r²SCAN predicts that an In atom (bonded to 6 O; 3.63 Å from the defect) at an O vacancy (charge 0; the missing O was bonded to 3 In and 1 Ga; nearest metals Ga at 1.6 Å, In at 1.8 Å, In at 2.6 Å, In at 2.7 Å and Ga at 3.2 Å) in amorphous In-Ga-Zn oxide (In:Ga:Zn = 1:4:1) (remark: not checked against measurements; a learned potential made the glass; with the core hole its sign may differ) has an initial-state In 1s binding-energy shift (relative to its element's mean in the defect-free film) of 0.44 eV and an initial-state In 1s binding-energy shift (relative to the same atom without the defect) of 0.05 eV.
r²SCAN gives an In atom (bonded to 6 O; 3.65 Å from the defect) at an O vacancy with one H 3.4 Å away (charge -1; as H on metal; the missing O was bonded to 3 In and 1 Zn; the metals nearest to the vacant site are Ga at 1.6 Å, In at 1.7 Å, In at 2.4 Å, Zn at 3.0 Å and In at 3.6 Å) in In-Ga-Zn oxide (amorphous, 2:1:1 metal atomic ratio) (remark: not checked against measurements; a learned potential made the glass; metals trap two of the electrons, and in HSE06 such forms are almost never as stable as charge +1; without the cell's charged background, about 0.2 eV higher per unit of positive charge; with the core hole its sign may differ) an initial-state In 1s binding-energy shift (relative to its element's mean in the defect-free film) of 0.51 eV and an initial-state In 1s binding-energy shift (relative to the same atom without the defect) of 0.17 eV.
r²SCAN gives an In atom (bonded to 6 O; to 5 O without the defect; 2.81 Å from the defect) at an O vacancy holding two H (charge +2; as one H on metal and a hydroxyl; the missing O was bonded to 2 In and 1 Zn; nearest metals In at 1.8 Å, Zn at 2.5 Å, Zn at 2.7 Å, In at 2.8 Å and Zn at 3.2 Å) in In-Ga-Zn oxide (amorphous, 2:1:2 metal atomic ratio) (remark: not checked against measurements; a learned potential made the glass; the structure isn't a minimum in HSE06; includes a lasting rearrangement of the glass; without the cell's charged background, about 0.2 eV higher per unit of positive charge; with the core hole its sign may differ) an initial-state In 1s binding-energy shift (relative to its element's mean in the defect-free film) of 0.32 eV and an initial-state In 1s binding-energy shift (relative to the same atom without the defect) of 0.01 eV.
r²SCAN gives an In atom (with a share of the trapped electrons; neighbours O at 2.06, 2.21, 2.22 and 2.24 Å; nearest metal In at 3.01 Å; 1.94 Å from the defect) at an O vacancy (charge 0; the missing O was bonded to 3 In; nearest metals In at 1.8 Å, In at 1.9 Å, In at 2.4 Å, Zn at 3.0 Å and In at 3.8 Å) in amorphous In-Zn oxide (In:Zn = 5:1) (remark: not checked against measurements; a learned potential made the glass; with the core hole its sign may differ) an initial-state In 1s binding-energy shift (relative to its element's mean in the defect-free film) of 0.37 eV and an initial-state In 1s binding-energy shift (relative to the same atom without the defect) of 0.38 eV.
r²SCAN predicts that an In atom (bonded to 5 O; to 6 O without the defect; 2.42 Å from the defect) at an O vacancy (charge +2; the missing O was bonded to 2 In and 1 Zn; nearest metals Zn at 2.2 Å, In at 2.3 Å, In at 2.4 Å, Zn at 2.7 Å and In at 3.0 Å) in In-Ga-Zn oxide (amorphous, 3:1:2 metal atomic ratio) (remark: not checked against measurements; a learned potential made the glass; includes a lasting rearrangement of the glass; without the cell's charged background, about 0.2 eV higher per unit of positive charge; with the core hole its sign may differ) has an initial-state In 1s binding-energy shift (relative to its element's mean in the defect-free film) of 0.35 eV and an initial-state In 1s binding-energy shift (relative to the same atom without the defect) of 0.34 eV.
r²SCAN predicts that an In atom (bonded to 6 O; 2.61 Å from the defect) at interstitial H (charge +1; as a hydroxyl; nearest metals Ga at 2.3 Å, In at 2.6 Å, In at 2.7 Å, In at 2.9 Å and In at 2.9 Å) in In-Ga-Zn oxide (amorphous, 2:3:1 metal atomic ratio) (remark: not checked against measurements; a learned potential made the glass; without the cell's charged background, about 0.2 eV higher per unit of positive charge; with the core hole its sign may differ) has an initial-state In 1s binding-energy shift (relative to its element's mean in the defect-free film) of 0.08 eV and an initial-state In 1s binding-energy shift (relative to the same atom without the defect) of -0.09 eV.
r²SCAN predicts that an In atom (bonded to 5 O; 3.88 Å from the defect) at an O vacancy holding one H (charge -1; as H on metal; the missing O was bonded to 1 In, 1 Ga and 1 Zn; nearest metals Ga at 1.7 Å, In at 2.2 Å, Zn at 2.4 Å, Zn at 3.1 Å and Zn at 3.2 Å) in In-Ga-Zn oxide (amorphous, 1:1:2 metal atomic ratio) (remark: not checked against measurements; a learned potential made the glass; it may ionize in a larger cell; metals trap two of the electrons, and in HSE06 such forms are almost never as stable as charge +1; without the cell's charged background, about 0.2 eV higher per unit of positive charge; with the core hole its sign may differ) has an initial-state In 1s binding-energy shift (relative to its element's mean in the defect-free film) of 0.26 eV and an initial-state In 1s binding-energy shift (relative to the same atom without the defect) of 0.16 eV.
r²SCAN gives an In atom (bonded to 6 O; 2.93 Å from the defect) at interstitial H (charge +1; as a hydroxyl; nearest metals In at 2.4 Å, In at 2.4 Å, In at 2.8 Å, In at 2.9 Å and In at 2.9 Å) in amorphous In-Ga-O with In:Ga = 3:1 (remark: not checked against measurements; a learned potential made the glass; without the cell's charged background, about 0.2 eV higher per unit of positive charge; with the core hole its sign may differ) an initial-state In 1s binding-energy shift (relative to its element's mean in the defect-free film) of -0.01 eV and an initial-state In 1s binding-energy shift (relative to the same atom without the defect) of 0.20 eV.
r²SCAN gives an In atom (bonded to 5 O; 3.12 Å from the defect) at interstitial H (charge -1; as a hydroxyl; nearest metals Zn at 2.4 Å, Zn at 2.5 Å, Zn at 2.5 Å, Zn at 2.6 Å and In at 3.0 Å) in amorphous In-Zn-O with In:Zn = 2:1 (remark: not checked against measurements; a learned potential made the glass; it may ionize in a larger cell; metals trap two of the electrons, and in HSE06 such forms are almost never as stable as charge +1; without the cell's charged background, about 0.2 eV higher per unit of positive charge; with the core hole its sign may differ) an initial-state In 1s binding-energy shift (relative to its element's mean in the defect-free film) of -0.04 eV and an initial-state In 1s binding-energy shift (relative to the same atom without the defect) of 0.05 eV.
r²SCAN predicts that an In atom (bonded to 6 O; 3.30 Å from the defect) at interstitial H (charge -1; as H on metal; nearest metals Ga at 1.6 Å, In at 2.9 Å, In at 3.1 Å, Zn at 3.2 Å and In at 3.3 Å) in In-Ga-Zn oxide (amorphous, 10:1:1 metal atomic ratio) (remark: not checked against measurements; a learned potential made the glass; the structure isn't a minimum in HSE06; usually not the lowest form at this charge; without the cell's charged background, about 0.2 eV higher per unit of positive charge; with the core hole its sign may differ) has an initial-state In 1s binding-energy shift (relative to its element's mean in the defect-free film) of 0.08 eV and an initial-state In 1s binding-energy shift (relative to the same atom without the defect) of 0.05 eV.
r²SCAN gives an In atom (bonded to 5 O; 2.51 Å from the defect) at interstitial H (charge +1; as a hydroxyl; nearest metals In at 2.5 Å, Ga at 2.6 Å, In at 2.7 Å, In at 2.7 Å and In at 2.7 Å) in In-Ga-Zn oxide (amorphous, 3:1:1 metal atomic ratio) (remark: not checked against measurements; a learned potential made the glass; without the cell's charged background, about 0.2 eV higher per unit of positive charge; with the core hole its sign may differ) an initial-state In 1s binding-energy shift (relative to its element's mean in the defect-free film) of 0.39 eV and an initial-state In 1s binding-energy shift (relative to the same atom without the defect) of 0.39 eV.
r²SCAN gives an In atom (bonded to 4 O; to 5 O without the defect; 2.63 Å from the defect) at an O vacancy (charge +2; the missing O was bonded to 3 In and 1 Ga; nearest metals In at 2.3 Å, Ga at 2.4 Å, In at 2.6 Å, In at 2.8 Å and In at 3.8 Å) in amorphous In-Ga-O with In:Ga = 1:1 (remark: not checked against measurements; a learned potential made the glass; without the cell's charged background, about 0.2 eV higher per unit of positive charge; with the core hole its sign may differ) an initial-state In 1s binding-energy shift (relative to its element's mean in the defect-free film) of 0.41 eV and an initial-state In 1s binding-energy shift (relative to the same atom without the defect) of 0.23 eV.
r²SCAN predicts that an In atom (bonded to 6 O; 3.39 Å from the defect) at an O vacancy (charge +2; the missing O was bonded to 1 In and 2 Ga; nearest metals In at 2.3 Å, Ga at 2.3 Å, Ga at 2.4 Å, In at 2.9 Å and In at 3.4 Å) in In-Ga-Zn oxide (amorphous, 3:2:1 metal atomic ratio) (remark: not checked against measurements; a learned potential made the glass; includes a lasting rearrangement of the glass; without the cell's charged background, about 0.2 eV higher per unit of positive charge; with the core hole its sign may differ) has an initial-state In 1s binding-energy shift (relative to its element's mean in the defect-free film) of -0.27 eV and an initial-state In 1s binding-energy shift (relative to the same atom without the defect) of 0.03 eV.
r²SCAN gives an In atom (with a share of the trapped electrons; neighbours O at 2.04, 2.10, 2.29 and 2.36 Å; nearest metal In at 2.66 Å; 2.27 Å from the defect) at an O vacancy (charge 0; the missing O was bonded to 3 In; nearest metals In at 1.5 Å, In at 2.3 Å, In at 2.8 Å, In at 3.8 Å and In at 3.9 Å) in In-Ga-Zn oxide (amorphous, 4:1:1 metal atomic ratio) (remark: not checked against measurements; a learned potential made the glass; includes a lasting rearrangement of the glass; with the core hole its sign may differ) an initial-state In 1s binding-energy shift (relative to its element's mean in the defect-free film) of 0.50 eV and an initial-state In 1s binding-energy shift (relative to the same atom without the defect) of 0.59 eV.
r²SCAN gives an In atom (bonded to 5 O; 3.45 Å from the defect) at an O vacancy (charge 0; the missing O was bonded to 2 In and 2 Ga; nearest metals In at 1.8 Å, Ga at 2.1 Å, Ga at 2.1 Å, In at 2.6 Å and Ga at 3.3 Å) in amorphous In-Ga-O with In:Ga = 1:2 (remark: not checked against measurements; a learned potential made the glass; with the core hole its sign may differ) an initial-state In 1s binding-energy shift (relative to its element's mean in the defect-free film) of 0.51 eV and an initial-state In 1s binding-energy shift (relative to the same atom without the defect) of 0.50 eV.
r²SCAN gives an In atom (bonded to 5 O; 2.64 Å from the defect) at an O vacancy holding two H (charge +2; as one H on metal and a hydroxyl; the missing O was bonded to 2 In and 2 Zn; nearest metals In at 1.9 Å, Zn at 2.1 Å, Zn at 2.2 Å, In at 2.6 Å and Zn at 3.7 Å) in In-Ga-Zn oxide (amorphous, 5:1:3 metal atomic ratio) (remark: not checked against measurements; a learned potential made the glass; without the cell's charged background, about 0.2 eV higher per unit of positive charge; with the core hole its sign may differ) an initial-state In 1s binding-energy shift (relative to its element's mean in the defect-free film) of 0.50 eV and an initial-state In 1s binding-energy shift (relative to the same atom without the defect) of 0.12 eV.
r²SCAN predicts that an In atom (bonded to 6 O; 3.81 Å from the defect) at interstitial H (charge -1; as H on metal; nearest metals Zn at 1.6 Å, In at 2.0 Å, Zn at 2.7 Å, Zn at 2.8 Å and Zn at 3.1 Å) in amorphous In-Ga-Zn oxide (In:Ga:Zn = 4:2:3) (remark: not checked against measurements; a learned potential made the glass; usually not the lowest form at this charge; includes a lasting rearrangement of the glass; without the cell's charged background, about 0.2 eV higher per unit of positive charge; with the core hole its sign may differ) has an initial-state In 1s binding-energy shift (relative to its element's mean in the defect-free film) of 0.25 eV and an initial-state In 1s binding-energy shift (relative to the same atom without the defect) of 0.03 eV.
r²SCAN predicts that an In atom (bonded to 5 O; 3.20 Å from the defect) at an O vacancy holding two H (charge 0; as two H on metals; the missing O was bonded to 1 In and 3 Zn; nearest metals Zn at 1.8 Å, In at 1.8 Å, Zn at 2.2 Å, Zn at 2.7 Å and In at 3.2 Å) in amorphous In-Zn-O with In:Zn = 1:2 (remark: not checked against measurements; a learned potential made the glass; with the core hole its sign may differ) has an initial-state In 1s binding-energy shift (relative to its element's mean in the defect-free film) of 0.15 eV and an initial-state In 1s binding-energy shift (relative to the same atom without the defect) of 0.00 eV.
r²SCAN predicts that an In atom (bonded to 4 O; to 5 O without the defect; 2.41 Å from the defect) at interstitial H (charge +1; as a hydroxyl; nearest metals In at 2.4 Å, In at 2.4 Å, In at 3.0 Å, Ga at 3.1 Å and Ga at 3.1 Å) in amorphous In-Ga-O with In:Ga = 2:1 (remark: not checked against measurements; a learned potential made the glass; without the cell's charged background, about 0.2 eV higher per unit of positive charge; with the core hole its sign may differ) has an initial-state In 1s binding-energy shift (relative to its element's mean in the defect-free film) of 0.35 eV and an initial-state In 1s binding-energy shift (relative to the same atom without the defect) of -0.17 eV.
r²SCAN gives an In atom (neighbours O at 2.14, 2.18, 2.18, 2.19 and 2.25 Å; H at 1.95 Å; nearest metal Zn at 3.06 Å; 1.95 Å from the defect) at an O vacancy holding one H (charge +1; as H on metal; the missing O was bonded to 3 In and 1 Zn; nearest metals In at 2.0 Å, In at 2.1 Å, Zn at 2.5 Å, In at 2.6 Å and Zn at 3.2 Å) in In-Ga-Zn oxide (amorphous, 2:1:3 metal atomic ratio) (remark: not checked against measurements; a learned potential made the glass; without the cell's charged background, about 0.2 eV higher per unit of positive charge; with the core hole its sign may differ) an initial-state In 1s binding-energy shift (relative to its element's mean in the defect-free film) of 0.29 eV and an initial-state In 1s binding-energy shift (relative to the same atom without the defect) of 0.52 eV.
r²SCAN predicts that an In atom (neighbours O at 2.08, 2.08, 2.11, 2.12 and 2.25 Å; nearest metal Zn at 3.07 Å; 2.55 Å from the defect) at interstitial H (charge +1; as a hydroxyl; nearest metals In at 2.5 Å, In at 2.6 Å, In at 2.7 Å, Ga at 2.7 Å and Zn at 3.0 Å) in amorphous In-Ga-Zn oxide (In:Ga:Zn = 5:1:6) (remark: not checked against measurements; a learned potential made the glass; without the cell's charged background, about 0.2 eV higher per unit of positive charge; with the core hole its sign may differ) has an initial-state In 1s binding-energy shift (relative to its element's mean in the defect-free film) of 0.28 eV and an initial-state In 1s binding-energy shift (relative to the same atom without the defect) of 0.30 eV.
r²SCAN predicts that an In atom (neighbours O at 2.06, 2.08, 2.10, 2.18 and 2.30 Å; nearest metal Zn at 3.04 Å) in amorphous In-Zn-O with In:Zn = 1:3 (no defects, quench #5) (remark: not checked against measurements; a learned potential made the glass) has an initial-state In 1s binding-energy shift (relative to its element's mean in the defect-free film) of 0.00 eV.
r²SCAN gives an In atom (bonded to 6 O; 2.66 Å from the defect) at interstitial H (charge +1; as a hydroxyl; nearest metals Zn at 2.6 Å, In at 2.6 Å, Ga at 2.6 Å, In at 2.7 Å and Zn at 2.8 Å) in amorphous InGaZnO4 (remark: not checked against measurements; a learned potential made the glass; includes a lasting rearrangement of the glass; without the cell's charged background, about 0.2 eV higher per unit of positive charge; with the core hole its sign may differ) an initial-state In 1s binding-energy shift (relative to its element's mean in the defect-free film) of -0.35 eV and an initial-state In 1s binding-energy shift (relative to the same atom without the defect) of -0.07 eV.
r²SCAN predicts that an In atom (bonded to 6 O; to 5 O without the defect; 3.22 Å from the defect) at interstitial H (charge -1; as H on metal; nearest metals Ga at 1.5 Å, Ga at 2.7 Å, Ga at 2.9 Å, In at 3.2 Å and Ga at 3.3 Å) in amorphous In-Ga-O with In:Ga = 1:5 (remark: not checked against measurements; a learned potential made the glass; usually not the lowest form at this charge; includes a lasting rearrangement of the glass; without the cell's charged background, about 0.2 eV higher per unit of positive charge; with the core hole its sign may differ) has an initial-state In 1s binding-energy shift (relative to its element's mean in the defect-free film) of 0.07 eV and an initial-state In 1s binding-energy shift (relative to the same atom without the defect) of -0.16 eV.